Simulation summary

Calculations on P substituting for Bi in Pd5ZnBi (P4/mmm) (1 in 4) with r2SCAN+SOC yield a D(E) averaged from about 0.4 eV below to about 0.4 eV above E_F of 0.486 states/eV per atom.
Calculations on ordered Ga3.5Al3.5O6F (P-1) (short dopant–dopant distance) with r²SCAN yield a D(E) averaged from about 0.4 eV below to about 0.4 eV above E_F of 0.091 states/eV per atom.
With HSE, we obtain for CaLa2Zn (P4mm) a D(E) averaged from about 0.4 eV below to about 0.4 eV above E_F of 0.964 states/eV per atom.
With HSE, we obtain for Pd_Rh (site 1 of 2) in Al2Rh (P-62m) (dopant: Pd, 11.1%) a D(E) averaged from about 0.4 eV below to about 0.4 eV above E_F of 0.223 states/eV per atom.
Calculations on Ta_Zr in ordered Hf0.5Zr0.5N (P-6m2) (substituted fraction x = 1/9) with HSE yield a D(E) averaged from about 0.4 eV below to about 0.4 eV above E_F of 0.201 states/eV per atom.
With r²SCAN, we obtain for Pb_Sn (site 1 of 3) in HgSe6Sn5 (C2/m) (substituted fraction x = 1/15) a D(E) averaged from about 0.4 eV below to about 0.4 eV above E_F of 0.243 states/eV per atom.
With r²SCAN, we obtain for Ag4GaMg4Zn7 (Immm) (middle pair) a D(E) averaged from about 0.4 eV below to about 0.4 eV above E_F of 0.277 states/eV per atom.
Calculations on Fe5Ga3 (Cmmm) with r2SCAN+rVV10 yield a D(E) averaged from about 0.4 eV below to about 0.4 eV above E_F of 0.464 states/eV per atom, a spin polarisation near the Fermi level of -33.17 % and a maximum local spin moment of 2.776 μ_B.